Computed values

Q: What does r2SCAN+rVV10 give for ordered Bi2Se1.5S1.5 (Pmc2_1)?
A: The in-plane me* is 0.67 mₑ, the electron DOS effective mass is 1.1 mₑ, the effective conduction band density of states (300 K) is 3e+19 per cm³, the energy separation to the next conduction band is 0.08 eV, the mh is 1.0 mₑ and the hole eff. mass (in-plane) is 0.85 mₑ.